LaTi2PtAl5 [I4mm] | DFT-r2SCAN | volume 18.4 Å³ per atom
Ti2La2O5Se2 [I4/mmm, #139] | DFT-HSE06 | volume 16.9 Å³ per atom
VFeMgO4 [Imma, #74] | r2SCAN+U | largest atomic moment 3.76 μB | magnetisation 0.48 T | lead of parallel spins over the best other order -137.9 meV per magnetic atom
Cr3KAs3 [P21/m, #11] | DFT-r2SCAN | volume 23.2 Å³ per atom